| compound | symmetry | case | functional | result | experimental value |
|---|---|---|---|---|---|
| Lu2Ir3Si5 | Ibam | - | r2SCAN | density 10.99 g/cm³; energy above competing phases -26 meV/atom; cohesive energy 6.32 eV/atom; states at Fermi level 0.31 per eV per atom | - |
| Hf4Ge2Te3 | P6_3/mmc | - | r²SCAN+rVV10 | density 9.56 g/cm³; energy above competing phases 64 meV/atom; cohesive energy 5.53 eV/atom; states at Fermi level 0.61 per eV per atom | - |
| Ca3SiH2 | Pnma | - | r2SCAN | density 2.06 g/cm³; energy above competing phases 22 meV/atom; cohesive energy 3.18 eV/atom | - |
| MnF3 (manganese trifluoride) | C2/c | - | r²SCAN+U | density 3.66 g/cm³; energy above competing phases -92 meV/atom | density = 3.701 g/cm³ (monoclinic, VF3 type, powder, 291 K, X-ray diffraction) |
| westerveldite (iron arsenide) | - | - | PBE | density 8.03 g/cm³; energy above competing phases -20 meV/atom; cohesive energy 4.16 eV/atom; states at Fermi level 0.22 per eV per atom | density = 7.83 g/cm³ (298 K) |
| Y2Co3Al | P3_121 | - | r2SCAN | density 6.33 g/cm³; cohesive energy 4.53 eV/atom; states at Fermi level 0.705 per eV per atom | - |
| RhMoF6 | Fm-3m | - | r2SCAN | density 3.63 g/cm³; energy above competing phases 190 meV/atom; cohesive energy 4.20 eV/atom; states at Fermi level 0.41 per eV per atom | - |
| LiAlSiTe4 | I-4 | - | r²SCAN+rVV10 | density 4.45 g/cm³; energy above competing phases 12 meV/atom; cohesive energy 3.38 eV/atom | - |
| KNbO2 | R-3m | - | r²SCAN+rVV10 | density 5.42 g/cm³; energy above competing phases 23 meV/atom; cohesive energy 5.72 eV/atom | - |
| K2PtZn | P-3m1 | - | r2SCAN | density 4.37 g/cm³; energy above competing phases 145 meV/atom; cohesive energy 2.38 eV/atom; states at Fermi level 0.32 per eV per atom | - |
| NbMn | Pm-3m | - | r2SCAN | density 8.64 g/cm³; energy above competing phases 31 meV/atom; cohesive energy 4.81 eV/atom; states at Fermi level 0.30 per eV per atom | - |
| ThHf2Te6 | P-31m | - | r²SCAN+rVV10 | density 7.34 g/cm³; energy above competing phases 54 meV/atom; cohesive energy 4.94 eV/atom | - |
| orthorhombic lithium magnesium nitride | - | - | r2SCAN | density 2.43 g/cm³; energy above competing phases -63 meV/atom; cohesive energy 3.47 eV/atom | LiMgN (antifluorite type): density = 2.41 g/cm³ |
| Ir2MnAl | Pm-3m | - | r2SCAN | density 14.10 g/cm³; energy above competing phases 26 meV/atom; cohesive energy 6.01 eV/atom; states at Fermi level 0.41 per eV per atom | - |
| AuSbTe | C2/m | - | r²SCAN+rVV10 | density 9.56 g/cm³; energy above competing phases 21 meV/atom; cohesive energy 3.13 eV/atom; states at Fermi level 0.30 per eV per atom | - |
| BaLaCo2O6 | P4_2/mmc | - | r2SCAN | density 6.99 g/cm³; energy above competing phases 61 meV/atom; cohesive energy 5.48 eV/atom | - |
| TbCr2Si2 | I4/mmm | - | r2SCAN | density 6.23 g/cm³; energy above competing phases -95 meV/atom; states at Fermi level 0.42 per eV per atom | - |
| half-Heusler TaCoSn | - | - | r2SCAN | density 11.48 g/cm³; energy above competing phases -110 meV/atom; cohesive energy 5.56 eV/atom | - |
| KBa3SnSb | R3m | - | r²SCAN+rVV10 | density 4.01 g/cm³; energy above competing phases 68 meV/atom; cohesive energy 3.15 eV/atom | - |
| Fe2CrF7 | C2/m | - | r²SCAN+U | density 3.98 g/cm³ | - |
| GdScMg6 | Fm-3m | - | r2SCAN | density 2.98 g/cm³; cohesive energy 2.35 eV/atom; states at Fermi level 0.673 per eV per atom | - |
| SnVO(PO4) | P-1 | - | r²SCAN+U | density 4.60 g/cm³; energy above competing phases -3 meV/atom | - |
| Ba2La2Mn4O11 | I4/mmm | - | r²SCAN+U | density 6.38 g/cm³; energy above competing phases 12 meV/atom | - |
| YCo4B | P6/mmm | no spin | r2SCAN | density 7.86 g/cm³; cohesive energy 4.94 eV/atom; states at Fermi level 1.08 per eV per atom | - |